DFT results

Ga4N3P in Pmn21, neutral N vacancy (site 2 of 2), 32-atom cell, from the pure elements by r2SCAN => defect formation energy 2.85 eV